Simulation summary

Within r2SCAN meta-GGA, MnCo4Ga (space group Cmmm) is found to have a maximum magnetic moment on an individual atom of 3.40 μB, a magnetization of 1.72 T, an absolute spin polarisation at the Fermi level of 54 % and a lowest energy among non-FM spin configurations, referenced to FM of 129 meV per magnetic atom.

RbMgMnSb2 (space group I-4m2) was studied in r2SCAN meta-GGA, where its maximum magnetic moment on an individual atom equals 4.22 μB, its magnetization equals 0.30 T, its absolute spin polarisation at the Fermi level equals 100 % and its lowest energy among non-FM spin configurations, referenced to FM equals 46 meV per magnetic atom.

Ba2CoF6 (space group I4/mmm) was studied in r²SCAN+U, where its maximum magnetic moment on an individual atom equals 2.59 μB, its magnetization equals 0.00 T and its lowest energy among non-FM spin configurations, referenced to FM equals -36 meV per magnetic atom.

Within r2SCAN meta-GGA, triclinic NaAgZr2F11 (space group No. 2) (remark: the magnetic order is undecided) is found to have a maximum magnetic moment on an individual atom of 0.62 μB, a magnetization of 0.05 T and a lowest energy among non-FM spin configurations, referenced to FM of 0.0 meV per magnetic atom.

rhombohedral LiMnPO4·6H2O (space group No. 146) was studied in r²SCAN+U+rVV10, where its maximum magnetic moment on an individual atom equals 4.26 μB, its magnetization equals 0.00 T and its lowest energy among non-FM spin configurations, referenced to FM equals -1 meV per magnetic atom.

cubic Tl2TcCl6 (space group No. 225) was studied in r2SCAN meta-GGA, where its maximum magnetic moment on an individual atom equals 2.04 μB, its magnetization equals 0.00 T and its lowest energy among non-FM spin configurations, referenced to FM equals -11 meV per magnetic atom.

monoclinic NiMnO(AsO4) (space group No. 15) was studied in r²SCAN+U (remark: the magnetic order is undecided), where its maximum magnetic moment on an individual atom equals 3.44 μB, its magnetization equals 0.25 T and its lowest energy among non-FM spin configurations, referenced to FM equals -8 meV per magnetic atom.

Within r2SCAN meta-GGA, tetragonal Tl2Sr2CaCu2O8 (space group No. 139) is found to have a maximum magnetic moment on an individual atom of 0.40 μB, a magnetization of 0.00 T, an absolute spin polarisation at the Fermi level of 0.0 % and a lowest energy among non-FM spin configurations, referenced to FM of -24 meV per magnetic atom.

Within DFT (PBE), cubic Rb2NaCrF6 (space group No. 225) is found to have a maximum magnetic moment on an individual atom of 2.38 μB, a magnetization of 0.22 T and a lowest energy among non-FM spin configurations, referenced to FM of 0.0 meV per magnetic atom.

WRe2O6 (space group Pbcn) was studied in r2SCAN meta-GGA, where its maximum magnetic moment on an individual atom equals 0.36 μB, its magnetization equals 0.00 T, its absolute spin polarisation at the Fermi level equals 0.0 % and its lowest energy among non-FM spin configurations, referenced to FM equals -18 meV per magnetic atom.

orthorhombic ReMnB (space group No. 62) was studied in DFT (PBE), where its maximum magnetic moment on an individual atom equals 0.63 μB, its magnetization equals 0.00 T, its absolute spin polarisation at the Fermi level equals 0.0 % and its lowest energy among non-FM spin configurations, referenced to FM equals -65 meV per magnetic atom.

triclinic K4MnMo3O12 (space group No. 1) was studied in r²SCAN+U, where its maximum magnetic moment on an individual atom equals 4.27 μB, its magnetization equals 0.00 T and its lowest energy among non-FM spin configurations, referenced to FM equals -12 meV per magnetic atom.

Within r2SCAN meta-GGA, tetragonal ThVH4 (space group No. 141) is found to have a maximum magnetic moment on an individual atom of 1.70 μB, a magnetization of 0.39 T, an absolute spin polarisation at the Fermi level of 52 % and a lowest energy among non-FM spin configurations, referenced to FM of 56 meV per magnetic atom.

Within r2SCAN meta-GGA, tetragonal La2Mn3FeSi4 (space group No. 115) is found to have a maximum magnetic moment on an individual atom of 3.61 μB, a magnetization of 0.17 T, an absolute spin polarisation at the Fermi level of 4 % and a lowest energy among non-FM spin configurations, referenced to FM of -105 meV per magnetic atom.

tetragonal CeNi2Sn2 (space group No. 129) was studied in r2SCAN meta-GGA, where its maximum magnetic moment on an individual atom equals 0.96 μB, its magnetization equals 0.00 T, its absolute spin polarisation at the Fermi level equals 0.0 % and its lowest energy among non-FM spin configurations, referenced to FM equals -9 meV per magnetic atom.

KIr2O6 (space group Fd-3m) was studied in DFT (PBE), where its maximum magnetic moment on an individual atom equals 0.19 μB, its magnetization equals 0.10 T, its absolute spin polarisation at the Fermi level equals 33 % and its lowest energy among non-FM spin configurations, referenced to FM equals 8.3 meV per magnetic atom.